First-principles data

## OH-terminated 4H-SiC(0001) (one OH per surface Si atom), reaction O-H* + Ru(EtCp)2 → O-Ru(EtCp)* + EtCpH (Ru(EtCp)2 = bis(ethylcyclopentadienyl)ruthenium), 0.98 nm² supercell
ωB97M-V//r2SCAN+rVV10 results
remark: not checked against measurements; on the hexagonally stacked one of this polytype's two terraces; the gaseous product is hardly bound there
reaction energy with the products still adsorbed, referenced to the separated reactants: 1.92 eV

## SiI3N(C(CH3)(NCH3))(CH3) adsorbed on Si-terminated MnP-type RhSi(011) (axes b < a < c)
RPBE//rev-vdW-DF2 results
remark: the same calculation in rev-vdW-DF2 missed its lab check; a lower, chelated state may have been missed
adsorption energy, with more negative values meaning stronger binding: 0.52 eV
formation energy with gas-phase CH₄, NH₃, SiH₄, HI and H₂ molecules as reference: 3.83 eV

## 2H-MoS2 [P63/mmc], Hf on Mo's site
DFT-HSE06 results
remark: spin-orbit coupling matters here, and is left out; less sure for a partly filled d or f shell
(0/−) level relative to the valence band maximum: 0.21 eV
(0/−) level's depth below the conduction band minimum: 1.23 eV
(−/2−) level relative to the valence band maximum: 0.73 eV
(−/2−) level's depth below the conduction band minimum: 0.72 eV

## single Ir adatom on the Ir_0.75Sn_0.25 surface alloy on Ir(111) (alloyed in the top layer only)
r2SCAN+rVV10 results
remark: the added element's arrangement is assumed
shortest interatomic distance to Ir at the top of the lowest hopping barrier: 2.37 angstrom
perpendicular height at the transition state for the most favourable hop, referenced to the clean surface's highest atom: 1.48 angstrom
Bader charge at the transition state of the lowest-barrier hop: -0.33 e
abs(μ_spin) on the adatom (Hirshfeld, easiest-hop saddle): 0.58 Bohr magnetons

## amorphous indium gallium oxide with an atomic In:Ga ratio of 1:2, O atom (neighbours Ga at 1.89 Å (which has 3 O), Ga at 1.93 Å (4 O), Ga at 2.09 Å (5 O), In at 2.35 Å (6 O); 3.69 Å from the defect) at an O vacancy holding one H (charge 0; as H on metal; the missing O was bonded to 2 Ga; nearest metals Ga at 1.6 Å, Ga at 1.9 Å, Ga at 2.6 Å, In at 3.2 Å and Ga at 3.5 Å)
LAK on r2SCAN geometries results
remark: not checked against measurements; a learned potential made the glass; it may ionize in a larger cell; this form is never the stable one in HSE06
isotropic component of the ¹⁷O hyperfine tensor: -60.1 MHz
smallest-magnitude principal value of the ¹⁷O hyperfine tensor: -49.8 MHz
¹⁷O hyperfine coupling Ayy (intermediate-magnitude principal value): -50.0 MHz
principal ¹⁷O hyperfine coupling constant of largest magnitude: -80.6 MHz

## F_O in amorphous Ga-Zn oxide (Ga:Zn = 1:5), 4-fold O site, pre-defect Zn–O distances 1.90/1.95/1.99/2.06 Å
HISS results
remark: a learned potential made the glass; not checked against measurements; one site in one model
reaction energy for filling the oxygen vacancy with ½F₂ (charge state 0 → +1, Fermi level at the CBM, negative if favorable): -3.99 eV
reaction energy for filling the oxygen vacancy with ½F₂ (charge state +2 → +1, Fermi level at the CBM, negative if favorable): -5.39 eV

## regular In-O bond near the interface of a-Al₂O₃ deposited on bixbyite In₂O₃(001), 0.6 Å into the bixbyite In2O3 from interface 2, total charge 0, reaction: In-O + H2 → In-H + H-O
DFT-HSE06 results
remark: one path at one site in one model; not checked against measurements
IS energy referenced to the separated reactants, neutral site and gas-phase H₂: 0.63 eV
transition-state energy, ETS, with the bare neutral site and H₂ in the gas phase as the energy zero: 1.94 eV
energy change from the isolated neutral site and gaseous H₂ to the final state: 1.86 eV

## wurtzite gallium nitride [P6₃mc], point defect N_Ga, ground-state configuration in each charge state
DFT-HSE06 results
remark: not checked against measurements
lowest eigenvalue of the elastic dipole tensor in charge state 0 (positive for lattice expansion): -15.4 eV
intermediate eigenvalue of the elastic dipole tensor in charge state 0 (positive for lattice expansion): -15.4 eV
largest eigenvalue of the defect force-dipole tensor at charge 0 (positive when the defect expands the lattice): 7.4 eV